formula  space group  case  functional  lowest optical phonon frequency at Γ (imaginary shown as negative) [cm^-1]
GeSSe  -  two-dimensional structure, +1.2% uniaxial strain in its plane, at right angles to a shortest lattice vector  DFT-PBE  125.6
rutile SnO₂  P4₂/mnm, No. 136  -1% biaxial strain in the (001) plane  DFT-PBE  100.7
δ-GaSe  -  +2.4% biaxial strain in the (0001) plane  r2SCAN+D3(BJ)-ATM  12.11
CaMg2Bi2  P-3m1  +1% biaxial strain in the (0001) plane  WC  55.93
L12 TiPt3  Pm-3m  +1.2% biaxial strain in the (001) plane  MACE-MPA-0 (machine-learned potential)  110.3
Pb₂TiRuO₆  Pmm2, No. 25  -  SevenNet-0 (machine-learned potential)  14.12
GaAlNP  P3m1  -2% biaxial strain in the (0001) plane  PET-OMat-S+D3(BJ) (machine-learned potential)  63.56
In₃ScAl₂N₆  P31m, No. 157  -1.6% uniaxial strain along [11-20]  DFT-PBE  128.2